First-principles data

Formula; Space group; Theory; Remark; Energy of CO2's fragments side by side in RPBE [eV]
Lu2CoGa3 (01-11) surface; P-3m1; RPBE; on (01−11), next to Co and Lu; -2.07
TaAs (001) surface; I41md; RPBE; on the Ta side of (001), next to Ta; -3.49
ErAsSe (100) surface; Pnma; RPBE; on (100), C nearest to Se, O to Er and Se; 3.09
K2PdAs2 (110) surface; Cmcm; RPBE; on (110), C nearest to K, O to As and K; 1.37